| formula | space group | theory | result |
|---|---|---|---|
| SnSr$_{5}$Se$_{6}$ | C2/m | r2SCAN+rVV10 | EFG V$_{zz}$ (Sn) 0.024 ×10²¹ V/m²; EFG asymmetry parameter η at the Sn site 0.86 |
| C$_{12}$H$_{14}$Br$_{2}$I$_{4}$N$_{2}$Pb | P2$_{1}$/c | r2SCAN+rVV10 | EFG V$_{zz}$ (Br) 74.5 ×10²¹ V/m²; EFG asymmetry parameter η at the Br site 0.10; Br quadrupolar coupling constant C$_{Q}$ (absolute value) 556 MHz; highest Br NQR frequency 279 MHz |